First-principles data

Within the study of doping limits (r2SCAN, against HSE06's band edges), In₂GaAs₃ (space group P3m1) is found to have a p-type doping limit above the VBM of -0.66 eV and an n-type doping limit below the conduction band minimum of -1.09 eV.
LiAl5Sb4Te2 (space group C2) was studied in the study of doping limits (r2SCAN+rVV10, against HSE06's band edges), where its p-type doping limit above the VBM equals 0.76 eV, its n-type doping limit below the conduction band minimum equals 0.70 eV and its minimum of the electron and hole doping limits equals 0.70 eV.
Cu₂TeS₃ (space group Cc) was studied in the study of doping limits (r2SCAN+rVV10, against HSE06's band edges), where its p-type doping limit above the VBM equals -0.02 eV and its n-type doping limit below the conduction band minimum equals 0.80 eV.
Within the study of doping limits (r2SCAN+rVV10, against HSE06's band edges), Se₂S (space group C2) is found to have a p-type doping limit above the VBM of -0.49 eV.
Within the study of doping limits (r2SCAN+rVV10, against HSE06's band edges), CdAl₂Se₂S₂ (space group R-3m) is found to have a p-type doping limit above the VBM of 1.41 eV, an n-type doping limit below the conduction band minimum of 0.66 eV and a minimum of the electron and hole doping limits of 0.66 eV.
LiAlSiTe2Se2 (space group C2) was studied in the study of doping limits (r2SCAN+rVV10, against HSE06's band edges), where its p-type doping limit above the VBM equals 0.71 eV, its n-type doping limit below the conduction band minimum equals 0.94 eV and its minimum of the electron and hole doping limits equals 0.71 eV.
Within the study of doping limits (r2SCAN, against HSE06's band edges), K₂CdZnP₂ (space group Pmmn) is found to have a p-type doping limit above the VBM of -0.65 eV and an n-type doping limit below the conduction band minimum of -0.36 eV.
Within the study of doping limits (r2SCAN+rVV10, against HSE06's band edges), Li4HgCd3S6 (space group P42cm) is found to have a p-type doping limit above the VBM of 0.94 eV, an n-type doping limit below the conduction band minimum of 0.80 eV and a minimum of the electron and hole doping limits of 0.80 eV.